Within r2SCAN+SOC, NP-LaPdSn is found to have a density of states within about 0.4 eV of the Fermi level of 0.659 states/eV per atom. Ta3W4Mo in P4/mmm was studied in optB86b-vdW, where its density of states within about 0.4 eV of the Fermi level equals 0.543 states/eV per atom. Mg3BeC2 in Pn-3m was studied in PET-MAD-S 1.6 (machine-learned potential), where its volume equals 12 Å³ per atom. the RhAg3Zn4 (110) surface in P4/mmm (4.3 Å slab) was studied in DFT-PBEsol (remark: doubtful), where its density of states within about 0.2 eV of the Fermi level equals 0.355 states/eV per atom. Within DFT-HSE06, a two-dimensional structure of Mg2MnCl6 in C2/m (2 monolayers) is found to have a hole mass (harmonic mean over directions) of 1.154 m_e and a largest spin moment on one atom of 4.607 μB. Within DFT-r2SCAN, Cs3RbPd2H8 in P-4 is found to have an elastic Debye temperature of 141.3 K. Within PET-OMat-S (machine-learned potential), RbCrI3 in C2/m is found to have a formation energy of -0.9 eV per atom. ZrTi2Co2Si3 in Cmcm was studied in BEEF-vdW, where its density of states within about 0.4 eV of the Fermi level equals 0.795 states/eV per atom. The (11-20) surface of InSiO3 in P-31m (7.1 Å film) was studied in DFT-HSE06, where its ionization energy equals 8.0 eV. Within DFT-HSE06, CaY2In9 in P4/mmm is found to have a density of states within about 0.4 eV of the Fermi level of 0.402 states/eV per atom. Ta3MoGa2C2 in P3m1 was studied in DFT-r2SCAN, where its formation energy equals -0.5 eV per atom. LiCu3Cl4 in I-42m was studied in r2SCAN0, where its onset of strong absorption (10 per μm) equals 6.127 eV, its reflectance at 589 nm equals 8.598 %, its refractive index at 589 nm equals 1.830, its extinction coefficient at 589 nm equals 0.000, its refractive index at 193 nm equals 2.164 and its extinction coefficient at 193 nm equals 0.286. Nb2Mo3Se10 in Cm was studied in r2SCAN+D3(BJ), where its lattice constant a equals 12.95 Å, its lattice constant b equals 3.366 Å, its lattice constant c equals 15.03 Å, its density equals 6.678 g/cm³, its mean distance to the nearest neighbour equals 2.542 Å and its β of the conventional cell equals 106.4 °. A neutral U-site vacancy in UCu5 in F-43m (24 atoms/cell) was studied in DFT-PBEsol (remark: doubtful), where its density of states within about 0.4 eV of the Fermi level equals 1.233 states/eV per atom and its largest spin moment on one atom equals 1.485 μB. Within HSE12s, the Sc4Ir2Rh (0001) surface in R-3m (7.3 Å slab) is found to have a calculated band gap of 0.0 eV. Within DFT (LDA), a neutral Ni-site vacancy (10-fold site) in Ni8Sn2Sb in Immm (33-atom supercell, elemental reference states) (remark: doubtful: it includes the strain energy of another functional's geometry) is found to have a formation energy of 0.7 eV. Within PBEsol+DMFT, the Ta4NiP (101) surface in P4/mcc (3.8 Å slab) is found to have a largest lasting moment of a d shell in the paramagnet of 0.053 μB, a largest instantaneous moment of a d shell of 1.056 μB and a mass enhancement of the quasiparticles of 1.039. Within rSCAN, the GaAl4N5 (100) surface in I-4 (7.0 Å slab) is found to have a calculated band gap of 0.8 eV. Within HISS, the vacancy-ordered double perovskite K2TiCl6 (111) surface (5.6 Å slab) is found to have an electron affinity of 4.1 eV. A Sn atom occupying a Si lattice site (site 1 of 3) in PtNi2Si3 in R3m (1/12 substitution) was studied in DFT-PBEsol, where its substitution energy equals 0.5 eV. KLi7O4 in P-43m was studied in LAK (remark: doubtful: it includes the strain energy of another functional's geometry), where its formation energy equals -1.7 eV per atom. Within DFT-r2SCAN, the MgSc2Ir (110) surface in Fm-3m (7.0 Å slab) is found to have a calculated band gap of 0.0 eV. A neutral Ag antisite on the Al site (next to 3 Ag and 9 Al) in Ag3Al5 in P2/m (32 atoms/cell) was studied in MS-PBEl, where its density of states within about 0.4 eV of the Fermi level equals 0.309 states/eV per atom. Within DFT-PBEsol, the Pt2Pd (110) surface in I4/mmm (5.9 Å slab) is found to have a surface energy of 2.2 J/m².